DFT results

r2SCAN+rVV10 gives the Li₃PO₄(010) (lithiophosphate structure)/Sb(0001) interface an interface distance d_int of 2.99 Å.
r2SCAN + SOC predicts that AlFe₈Ti₃ (R3m, no. 160) has a m_L(Al) with spins along the c direction of -0.002 μ_B and a m_orb(Al) for M ∥ a of -0.003 μ_B.